[DFT (PBEsol)] Pt8Ag14F (space group #10): mass per unit volume = 14.17 g/cm^3, density of states at the Fermi level = 0.35 per eV per atom
[DFT (PBEsol)] La2SnSb2Te3 (space group #129): mass per unit volume = 7.04 g/cm^3, decomposition energy (negative if stable) = 2 meV atom⁻¹, density of states at the Fermi level = 0.28 per eV per atom
[r2SCAN meta-GGA] Ba3NTe (space group Cmcm): mass per unit volume = 4.94 g/cm^3, decomposition energy (negative if stable) = 71 meV atom⁻¹, crystal binding energy relative to isolated atoms = 3.77 eV atom⁻¹, density of states at the Fermi level = 0.16 per eV per atom
[r2SCAN meta-GGA] AgZn2InS4 (space group #121): mass per unit volume = 4.56 g/cm^3, decomposition energy (negative if stable) = 18 meV atom⁻¹, crystal binding energy relative to isolated atoms = 3.26 eV atom⁻¹